Calculated properties

1. beta-cobalt aluminide, lattice fixed to that of CoFe: PBEsol electronic density of states near the Fermi level (within about 0.2 eV) 0.445 states/eV per atom, average Fermi velocity 3.061 10⁵ m/s, maximum local spin moment 0.000 μ_B